formula; symmetry; theory; result
InS (indium(II) sulfide); R3m, rhombohedral; r²SCAN+rVV10 and r²SCAN; "elastic constant (C11) 83.2 GPa; elastic constant (C12) 28.7 GPa; elastic constant (C13) 13.9 GPa; elastic constant (C33) 34.4 GPa; elastic constant (C44) 11.3 GPa; elastic constant (C14) 3.3 GPa"
InCoTeO6; P312, trigonal; r²SCAN+U; "elastic constant (C11) 357 GPa; elastic constant (C12) 140 GPa; elastic constant (C13) 120 GPa; elastic constant (C33) 235 GPa; elastic constant (C44) 85.6 GPa; elastic constant (C15) 2.6 GPa"
SrYCoO4; I4mm; r²SCAN+U; "elastic constant (C11) 363 GPa; elastic constant (C12) 50.9 GPa; elastic constant (C13) 93.7 GPa; elastic constant (C33) 344 GPa; elastic constant (C44) 95.0 GPa; elastic constant (C66) 83.0 GPa"
FeNa4O3; Cc, monoclinic; r²SCAN+U and HSE06; "elastic constant (C44) 21.6 GPa; elastic constant (C55) 25.6 GPa; elastic constant (C66) 25.3 GPa; elastic constant (C15) 12.1 GPa; elastic constant (C25) 2.9 GPa; elastic constant (C35) -0.8 GPa"
Cu2SrGeS4; P3_221, trigonal; r2SCAN; "elastic constant (C11) 107 GPa; elastic constant (C12) 40.4 GPa; elastic constant (C13) 43.8 GPa; elastic constant (C33) 114 GPa; elastic constant (C44) 32.2 GPa; elastic constant (C14) -1.6 GPa"
BeGeAsP; Cc, monoclinic; r2SCAN; "elastic constant (C44) 77.8 GPa; elastic constant (C55) 77.8 GPa; elastic constant (C66) 47.8 GPa; elastic constant (C15) 0.4 GPa; elastic constant (C25) -0.3 GPa; elastic constant (C35) -0.6 GPa"
CaBr2·6H2O; P321, trigonal; r²SCAN+rVV10 and r²SCAN; "elastic constant (C11) 46.2 GPa; elastic constant (C12) 28.1 GPa; elastic constant (C13) 13.0 GPa; elastic constant (C33) 38.5 GPa; elastic constant (C44) 12.3 GPa; elastic constant (C14) 0.5 GPa"
TiZrBa2N4; P4mm, tetragonal; r2SCAN; "elastic constant (C11) 175 GPa; elastic constant (C12) 122 GPa; elastic constant (C13) 71.9 GPa; elastic constant (C33) 127 GPa; elastic constant (C44) 36.6 GPa; elastic constant (C66) 114 GPa"